DFT results

Crystal & Symmetry & System & Theory & Remark & Result \\
\hline
ScRuNiGa & F-43m & - & GAM & - & DOS near E$_F$ (about ±0.2 eV) 0.325 states/eV per atom; mean Fermi speed 3.613 10⁵ m/s; arithmetic mean of the Voigt and Reuss shear moduli 81.16 GPa; Hill-averaged Young's modulus 204.4 GPa; elastic modulus C$_{11}$ 223.7 GPa; elastic modulus C$_{12}$ 100.2 GPa \\
SrCdO₂ & P4/mmm, #123 & - & PBEsol & - & DOS near E$_F$ (about ±0.2 eV) 0.104 states/eV per atom \\
orthorhombic AgPt$_3$Mo$_4$ & Cmm2, orthorhombic & - & rev-vdW-DF2 & - & DOS near E$_F$ (about ±0.2 eV) 0.690 states/eV per atom \\
hexagonal GaNi$_6$Ta & P$\bar{6}$m2, hexagonal & - & r²SCAN+rVV10 & - & DOS near E$_F$ (about ±0.2 eV) 0.421 states/eV per atom \\
InAu2Bi & Pm & at 4 GPa & HSE06 & doubtful: it relaxed to a cell whose proportions differ from the given one's by over 8% & DOS near E$_F$ (about ±0.2 eV) 0.334 states/eV per atom; mean Fermi speed 9.971 10⁵ m/s \\
tetragonal GaNi$_2$Mg & P4/mmm, tetragonal & lattice parameters set to MgPd$_2$Ga values & SCAN & - & DOS near E$_F$ (about ±0.2 eV) 0.447 states/eV per atom; mean Fermi speed 5.649 10⁵ m/s; spin polarization near the Fermi level 9.06 %; maximum site-projected spin moment 0.228 Bohr magnetons \\
V2MoCu & Fm-3m & - & r2SCAN & - & DOS near E$_F$ (about ±0.2 eV) 1.187 states/eV per atom; ħω_p (directional average) 4.004 eV; orientationally averaged ρλ figure of merit 7.957 10⁻¹⁶ Ω m² \\
tetragonal CrP & I4$_1$md, tetragonal & lattice parameters set to VP values & PBEsol & - & DOS near E$_F$ (about ±0.2 eV) 0.917 states/eV per atom; mean Fermi speed 2.219 10⁵ m/s; spin polarization near the Fermi level 9.38 %; maximum site-projected spin moment 0.461 Bohr magnetons \\
tetragonal Fe$_3$Rh$_2$ & I4/mmm, tetragonal & - & r2SCAN & - & DOS near E$_F$ (about ±0.2 eV) 0.654 states/eV per atom; spin polarization near the Fermi level -67.45 %; maximum site-projected spin moment 3.432 Bohr magnetons \\
trigonal Al$_2$Hg$_2$MgBa & P$\bar{3}$m1, trigonal & - & LDA (VWN) & - & DOS near E$_F$ (about ±0.2 eV) 0.451 states/eV per atom \\
hexagonal Ti$_2$Se & P6$_3$/mmc, hexagonal & (0001) plane strained biaxially by -2.4% & LAK & - & DOS near E$_F$ (about ±0.2 eV) 0.553 states/eV per atom; E$_{strain}$ 11.64 meV atom⁻¹; half-trace of the in-plane stress tensor (compression negative) -4.831 GPa \\
TiWVC3 & P3m1 & - & WC & - & DOS near E$_F$ (about ±0.2 eV) 0.480 states/eV per atom \\
Mg3ZnCd & Imm2 & at 1 GPa & LAK & - & DOS near E$_F$ (about ±0.2 eV) 0.267 states/eV per atom \\
monoclinic ordered HgS$_{0.5}$Se$_{0.25}$Te$_{0.25}$ & C2/m, monoclinic & lattice parameters set to Pb$_4$S$_2$SeTe values & TM & doubtful: a control may not isolate what it is meant to, or may not be quite as described & DOS near E$_F$ (about ±0.2 eV) 0.272 states/eV per atom \\
orthorhombic GaZn$_2$AgBa & Imm2, orthorhombic & - & PBEsol & - & DOS near E$_F$ (about ±0.2 eV) 0.502 states/eV per atom; arithmetic mean of the Voigt and Reuss shear moduli 16.92 GPa; Hill-averaged Young's modulus 46.01 GPa; Hill-averaged Poisson ratio 0.360; longitudinal sound speed in the polycrystalline material 3.371 km s⁻¹; shear sound speed (polycrystalline) 1.579 km s⁻¹ \\
hexagonal PtLaTe & P$\bar{6}$m2, hexagonal & - & HSE06 & - & DOS near E$_F$ (about ±0.2 eV) 0.600 states/eV per atom; mean Fermi speed 4.382 10⁵ m/s; arithmetic mean of the Voigt and Reuss shear moduli 45.00 GPa; Hill-averaged Young's modulus 116.5 GPa; elastic modulus C$_{11}$ 186.7 GPa; elastic modulus C$_{12}$ 98.91 GPa \\